Computed values

Crystal & Symmetry & System & Method & Remark & Result \\
\hline
ZnCdMg$_6$S$_8$ & P4/mmm & As substitutional on S (AsS) (next to 6 Mg), on 1 of 16 sublattice sites & DFT-HSE06 & - & theoretical energy gap between occupied and unoccupied states 0.000 eV \\
In2GaPSb2 & P3m1 & neutral Sb vacancy (next to 3 Ga and 1 In), 24-atom cell & DFT (LDA) & - & theoretical energy gap between occupied and unoccupied states 0.000 eV \\
In$_4$NP$_2$As & P1 & - & DFT-HSE06 & - & theoretical energy gap between occupied and unoccupied states 0.040 eV \\
LaAgInGa & F-43m & - & HSE12 & - & theoretical energy gap between occupied and unoccupied states 0.000 eV \\
WMnCu$_6$Se$_8$ & P$\bar{4}$m2 & neutral interstitial Se (Se$_{\mathrm{i}}$), 32-atom host supercell & DFT-HSE06 & - & theoretical energy gap between occupied and unoccupied states 0.000 eV; net spin magnetisation per cell 6 μ_B; maximum local spin moment 4.103 μ_B \\
In5Al3As4Sb4 & R3m & - & DFT-HSE06 & - & theoretical energy gap between occupied and unoccupied states 0.122 eV \\
Sn$_6$GeSi$_5$ & P3m1 & neutral Sn vacancy (VSn) (site 5 of 6), 36-atom host supercell & DFT-HSE06 & - & theoretical energy gap between occupied and unoccupied states 0.000 eV \\
RuSr$_3$NaO$_6$ & R$\bar{3}$c & neutral Cu at an interstitial site (Cu$_{\mathrm{i}}$), 44-atom host supercell & CAM-B3LYP & not the ground state & theoretical energy gap between occupied and unoccupied states 3.494 eV; net spin magnetisation per cell 11 μ_B; maximum local spin moment 1.889 μ_B \\
Ta$_2$CuO$_6$ & Immm & Sn substitutional on Ta (SnTa), on 1 of 8 sublattice sites & DFT-HSE06 & - & theoretical energy gap between occupied and unoccupied states 0.000 eV; net spin magnetisation per cell 3 μ_B; maximum local spin moment 0.730 μ_B \\
ordered Hg$_{0.5}$Zn$_{0.5}$Se & P$\bar{4}$m2 & Br substitutional on Se (BrSe), on 1 of 16 sublattice sites & DFT-PBEsol & - & theoretical energy gap between occupied and unoccupied states 0.000 eV \\
Sr2RuAgO6 & R3 & Ba substituting for Sr (6-fold site), 1 in 8 & DFT-r2SCAN & - & theoretical energy gap between occupied and unoccupied states 0.038 eV \\
In2PSb & Pm & Pb substituting for In (site 4 of 6), 1 in 12 & DFT-HSE06 & - & theoretical energy gap between occupied and unoccupied states 0.000 eV \\
GaAgTe$_2$ & P$\bar{4}$m2 & - & DFT-PBEsol & - & theoretical energy gap between occupied and unoccupied states 0.000 eV \\
SnCdSe$_2$ & P$\bar{1}$ & neutral Sn vacancy (VSn) (site 1 of 2), 24-atom host supercell & rMS-RPBEl & - & theoretical energy gap between occupied and unoccupied states 0.000 eV \\
2H-MoSe$_2$ & P6$_3$/mmc & La substitutional on Mo (LaMo), doped with 25% lanthanum & DFT (LDA) & - & theoretical energy gap between occupied and unoccupied states 0.000 eV \\
Zn$_2$Hg$_4$CdTe$_7$ & Imm2 & Bi substitutional on Te (BiTe) (site 3 of 7), on 1 of 14 sublattice sites & DFT-HSE06 & - & theoretical energy gap between occupied and unoccupied states 0.000 eV \\
rock-salt SnTe & Fm$\bar{3}$m & W substitutional on Sn (WSn), on 1 of 16 sublattice sites & WC & doubtful: the moment doesn't fit the electron count, so bands are partly filled on this k-mesh & theoretical energy gap between occupied and unoccupied states 0.000 eV \\
Mg2HgZn5S8 & P3m1 & P substituting for S (site 3 of 8), 1 in 24 & B1WC & - & theoretical energy gap between occupied and unoccupied states 0.000 eV \\
Si-III & - & substitutional Bi impurity (BiSi), doped with 1.56% bismuth & GFN1-xTB (tight binding) & - & theoretical energy gap between occupied and unoccupied states 0.000 eV \\
Ge$_2$SiN$_4$ & I4$_1$/amd & Ga substitutional on Ge (GaGe), on 1 of 8 sublattice sites & DFT-PBEsol & - & theoretical energy gap between occupied and unoccupied states 0.000 eV \\
MoWSSe$_3$ & P$\bar{6}$m2 & Sb substitutional on Mo (SbMo), on 1 of 6 sublattice sites & r²SCAN+rVV10 & - & theoretical energy gap between occupied and unoccupied states 0.000 eV \\
SnZrS$_3$Se & Pmn2$_1$ & Ga substitutional on Sn (GaSn), on 1 of 4 sublattice sites & r²SCAN+D3(BJ) & - & theoretical energy gap between occupied and unoccupied states 0.000 eV \\
Ga5N2PAs2 & Cm & neutral As vacancy (site 2 of 2), 30-atom cell & DFT-r2SCAN & doubtful: the moment doesn't fit the electron count, so bands are partly filled on this k-mesh & theoretical energy gap between occupied and unoccupied states 0.000 eV \\
KN$_2$O$_2$SF$_5$ & P2$_1$/m & Cl substitutional on O (ClO) (2-fold site), on 1 of 8 sublattice sites & HSE06+D3(BJ) & - & theoretical energy gap between occupied and unoccupied states 2.360 eV; net spin magnetisation per cell 1 μ_B; maximum local spin moment 0.281 μ_B \\